Computed values

We ran DFT-HSE06 on the point defect V_F⁰ in rhombohedral PbCsF₃ (supercell size: 30 atoms) and found that its calculated widest gap near the Fermi level is 2.281 eV, its calculated gap between filled and empty levels is 1.131 eV, its net spin moment of the cell is 1 μB and its largest spin moment on one atom is 0.254 μB.